Simulation summary

ThSe2Cl2 in C2/m / N12 (remark: doubtful: it includes the strain energy of another functional's geometry) / enthalpy of formation -1.6 eV/atom
Rb3NaAuICl2 in Pm, no. 6 / r2SCAN+D3(BJ)-ATM / enthalpy of formation -1.6 eV/atom
YPO2S in P3m1 / r2SCAN / enthalpy of formation -1.9 eV/atom
Cu7Ge in Fm-3m, no. 225 / vdW-DF / enthalpy of formation 0.0 eV/atom
HfRe in Pm-3m, no. 221 / vdW-DF3-opt2 / enthalpy of formation -0.3 eV/atom
Sr2Sc2InGa in Imma / optPBE-vdW / enthalpy of formation -0.4 eV/atom
BeAg2HfTe3Se in P1, no. 1 / HSE06 / enthalpy of formation -0.5 eV/atom
Cu8SnSi in P4/m, no. 83 / optB86b-vdW / enthalpy of formation 0.0 eV/atom
KLaO2 in R3m / WC (remark: doubtful: it includes the strain energy of another functional's geometry) / enthalpy of formation -2.6 eV/atom
TiMoAlN in P-6m2, no. 187 / PET-MAD-S 1.6 (machine-learned potential) / enthalpy of formation -0.8 eV/atom
Ca2Au2PSb in P3m1, no. 156 / SevenNet-l3i5 (machine-learned potential) / enthalpy of formation -0.8 eV/atom
WIn2SbO8 in Cmmm, no. 65 / HSE06 / enthalpy of formation -1.7 eV/atom
HfRh2Zn in P4/mmm / HSE06 / enthalpy of formation -1.0 eV/atom
Cd3ZnSe4 in R3m / rMS-RPBEl (remark: doubtful: it includes the strain energy of another functional's geometry) / enthalpy of formation -0.6 eV/atom
SnGe3Si6 in R3m, no. 160 / AM05 (remark: doubtful: it includes the strain energy of another functional's geometry) / enthalpy of formation 0.1 eV/atom
Ti2Te in P63/mmc / SCAN / enthalpy of formation -0.3 eV/atom
Hg3ZnSe4 in I-42m, no. 121 / r2SCAN / enthalpy of formation -0.4 eV/atom
HRhS2 in Pmn21 / r2SCAN+D3(BJ) / enthalpy of formation -0.5 eV/atom
Ca2NiAuIn4 in Amm2 / PBEsol / enthalpy of formation -0.5 eV/atom
Ca4Pd4ZnAg in C2/m / optB86b-vdW (remark: doubtful: it includes the strain energy of another functional's geometry) / enthalpy of formation -0.7 eV/atom
BaZn4GeSi2 in P4/mmm, no. 123 / HSE06 / enthalpy of formation -0.2 eV/atom
HfNbAg in P4/nmm, no. 129 / r2SCAN / enthalpy of formation -0.1 eV/atom
Nb4N3 in R-3m, no. 166 / PBEsol / enthalpy of formation -1.1 eV/atom
Li2AlRhO4 in P2/m / RPA@r2SCAN / enthalpy of formation -2.2 eV/atom